Compound, System, Method, Remark, Result
"β-Si3N4(0001) (NH2: 6.0 nm⁻², NH: 6.0 nm⁻²)", "band of the scissor of NH2 bonded to Si (mixed with the scissor of NH2 bonded to Hf; the lower in wavenumber of 2 such; one mode per cell) at the reacting site before the step N-HfCl(NH2)2* + NH3 → N-Hf(NH2)3* + HCl (earlier: HfCl4 binds at N-H and loses Cl as HCl, then NH3 replaces the grafted group's Cl with NH2, releasing HCl (twice)), 1.5 nm² cell", rev-vdW-DF2, not checked against measurements, "infrared intensity (per cell, field normal to the surface) 13 km/mol"
"SiO2(101) (α-cristobalite, 4.9 single silanols/nm²)", "band of the bend of OH bonded to Si (one mode per cell) at the reacting site before the step Mg-O-H* + Hf(NMe2)4 → Mg-O-Hf(NMe2)3* + HNMe2 (earlier: MgCp2 binds at O-H and loses Cp as CpH, then H2O replaces the grafted group's Cp with OH, releasing CpH), 1.6 nm² cell", PBEsol, "not checked against measurements; other bonds also changed, which the equation doesn't show; rough, from few k-points", "infrared intensity (per cell, summed over both in-plane directions) 48 km/mol"